First-principles data

I4/mmm Sr2ZnN2(001) on I-4 Cu2ZnSnS4(100) by r2SCAN+rVV10 => work of separation 0.949 J/m², shortest distance across 2.92 Å, interface dipole -3.29 eV